Calculations on an In atom (bonded to 6 O; to 5 O without the defect; 3.74 Å from the defect) at an O vacancy holding one H (charge -1; as H on metal; the missing O was bonded to 2 In and 2 Ga; nearest metals In at 1.6 Å, In at 2.0 Å, Ga at 2.2 Å, Ga at 3.0 Å and Ga at 3.3 Å) in amorphous In-Ga mixed oxide with a molar In-to-Ga ratio of 2:1 with HSE06 on r²SCAN geometries (remark: such values missed their lab check, which had only other elements; a learned potential made the glass; it may ionize in a larger cell; metals trap two of the electrons, and in HSE06 such forms are almost never as stable as charge +1; includes a lasting rearrangement of the glass) yield a quadrupole coupling C_Q of ¹¹⁵In of 163 MHz. With LC-ωPBE-D3(BJ)/SMD//B3LYP-D4, we obtain for the aqueous cleavage of the Si-O bond of Si(C(CH3)3)(CH3)2-OSiH3 (a cluster model of a silylated oxide or low-k film) by water (helped by H3PO4) (adduct-free direct pathway, 1 M etchant, 3 added explicit waters) (remark: this method missed its lab check) a Gibbs energy of the reactant complex relative to the separated reactants (25 °C) of 21.1 kJ/mol, a Gibbs energy of the transition state relative to the separated reactants (Si-O forms, Si-O breaks and 2 H transfers, 25 °C) of 124.6 kJ/mol and a Gibbs energy of the product complex relative to the separated reactants (25 °C) of 35.9 kJ/mol. With DFT-HSE06, we obtain for the complex formed by a chlorine-on-oxygen substitution and a zirconium-on-aluminum substitution in α-Al₂O₃ (space group R3̄c) (charge 0, spin 1, about C1 symmetry, nucleus: O with 3 Al at 1.82 to 1.95 Å and 1 Zr at 2.31 Å, 2.31 Å from the atom with the most spin) (remark: the ground state is unsure) an isotropic ¹⁷O hyperfine coupling a of -8.59 MHz, an axial ¹⁷O hyperfine coupling b (A∥ = a + 2b) of -1.48 MHz, a net spin on the atom (in its Voronoi cell) of 0.040 electrons, a net s spin on the atom (in its PAW sphere) of 0.002 electrons and a net p spin on the atom (in its PAW sphere) of 0.007 electrons. Calculations on a cobalt-on-hafnium substitution in zircon-type HfSiO₄ (total spin moment of 3 μB in the -2 charge state and 2 μB in the -3 charge state) with DD-r²SCAN (remark: the host itself traps this carrier about as well) yield a transition level above valence band (-2/-3) of 8.18 eV and a transition level below conduction band (-2/-3) of 0.41 eV. With harmonic transition-state theory on optB88-vdW//rev-vdW-DF2, we obtain for the reaction H2* → 2 H* on Si-terminated CoSi2(111) precovered with 10.8 H per nm² (slab cell with a surface area of 1.12 nm²) (remark: the same calculation in rev-vdW-DF2 missed its lab check on clean surfaces' barriers) a log10 of the forward rate constant in s⁻¹ (200 °C) of -0.5, a log10 of the forward rate constant in s⁻¹ (300 °C) of 1.3, a log10 of the forward rate constant in s⁻¹ (400 °C) of 2.5, a log10 of the backward rate constant in s⁻¹ (300 °C, per site at unit coverages) of -0.2 and a log10 of the reaction probability per collision from the gas (300 °C, if the layer doesn't block it) of -10.3. With harmonic transition-state theory on r²SCAN+rVV10//rev-vdW-DF2, we obtain for the reaction Sc(MeCp)3* → Sc(MeCp)2* + (MeCp)* on Al/Sc-terminated Al3Sc(111) precovered with 6.9 H per nm² (slab cell with a surface area of 2.03 nm²) (remark: the same calculation in rev-vdW-DF2 missed its lab check on clean surfaces' barriers; the surface itself rearranges; the barrier may be too high, as the path starts above the reactants' lowest state; the search may have missed a lower arrangement of the layer; no saddle was found on the path; may be too fast, as any rise to the separated fragments isn't counted) a log10 of the forward rate constant in s⁻¹ (200 °C) of 7.5, a log10 of the forward rate constant in s⁻¹ (300 °C) of 8.6 and a log10 of the forward rate constant in s⁻¹ (400 °C) of 9.3. With DFT-r2SCAN, we obtain for anatase TiO2 (I41/amd) with Ta on 1.56% of the Ti sites (4.6×10²⁰ cm⁻³) (periodic array of neutral dopants, at the undoped r2SCAN lattice, no spin-orbit coupling) (remark: the same calculation in HSE06 missed its lab check) an optical effective mass along c (undoped host with as many electrons in rigid bands) of 5.09 m_e and an optical effective mass perpendicular to c (undoped host with as many electrons in rigid bands) of 0.541 m_e. Calculations on vacant O site near the boundary between non-crystalline HfO₂ and non-crystalline Al₂O₃ (a-Al₂O₃ side, 0.1 Å from interface 1, local coordination 1 Al + 2 Hf) with TASK (remark: one site in one model; the same calculation in HSE06 missed its lab check) yield an effective correlation energy U (charge -1) of 0.69 eV. Calculations on H interstitial in amorphous In-W-Zn-O (In:W:Zn = 3:1:2) (155-atom cell, configuration 1, Fermi energy at the conduction band edge, ½H₂ reference) with HSE06 (relaxed in HSE06) (remark: a learned potential made the glass; not checked against measurements) yield a formation energy at the most stable site (charge +1) of -0.49 eV and a formation energy at the most stable site (charge -1, counting only the hydride at -1) of 0.13 eV. Calculations on an Ga atom occupying an W site in amorphous W₃₆Si₁₄N₅₀ (mean across local environments, one per site) with PBEsol on r²SCAN geometries (remark: not checked against measurements; a learned potential made the glass; the glass settled further at some sites) yield a substitution energy (against bulk Ga and bulk W) of 0.24 eV. With a collision-limit estimate on ωB97M-V//PBE0-D3(BJ), we obtain for the gas-phase reaction WCp2H2 → WCpH2 + Cp (remark: not checked against measurements; unsure, as CCSD(T) disagrees; a ground state's spin is unsure) a log10 of an upper bound on the high-pressure rate constant in s⁻¹ (200 °C) of -33.6, a log10 of an upper bound on the high-pressure rate constant in s⁻¹ (300 °C) of -23.7 and a log10 of an upper bound on the high-pressure rate constant in s⁻¹ (400 °C) of -16.7. Calculations on the complex formed by a sulfur-on-oxygen substitution and a titanium-on-hafnium substitution in monoclinic HfO₂ (charge +1, spin 1/2, on the O site with 3 Hf at a mean 2.08 Å, about C1 symmetry, nucleus: Hf with 6 O at 2.03 to 2.21 Å and 1 S at 2.87 Å, 2.87 Å from the atom with the most spin) with PBEsol on HSE06 geometries (remark: this charge is never the stable one) yield a net spin on the atom (in its Voronoi cell) of 0.037 electrons. With PBEsol ΔSCF on r²SCAN+rVV10 geometries, we obtain for an O atom (in C4H10AlO; bonded to C and Al) of reacted AlMe2(OiPr) (split into C4H10AlClO (with Cl from the slab, with no bond to the surface) and CH3 (on Ge)) on Si0.5Ge0.5(100)-(2×1), with one Cl on each dimer atom (coverage 0.82 per nm²) (remark: its lab check passed, but had no case like this; one random arrangement of the alloy; other products may be lower) a core-level O 1s binding energy (from the vacuum level of the adsorbate-free surface, calibrated to one measured line) of 536.40 eV. Calculations on Ag migration by the interstitial mechanism in zinc-blende GaP (space group F-43m) (path: the lowest for long-range travel, charge +1) with DFT-r2SCAN (remark: not checked against measurements) yield a migration barrier of 0.32 eV. Calculations on the Si-O pair (Si on Al's site and O off-centre on a vacant Ni site) in NiAl (space group Pm-3m) (CsCl type structure, 108-site supercell, 3.79 Å apart, on lattice sites 4.75 Å apart, sharing 1 host neighbour, O beside 4 Al and 1 Ni) with DFT-r2SCAN (remark: not checked against measurements; may include binding to the vacancy beside O) yield a binding energy (positive if they attract) of 0.055 eV. With CCSD(T)//ωB97X-D3(BJ), we obtain for the gas-phase dissociative ionization e⁻ + InCl(OtBu) → In(OtBu)⁺ + Cl + 2 e⁻ (remark: not checked against measurements) a thermochemical threshold energy at 0 K of 10.25 eV.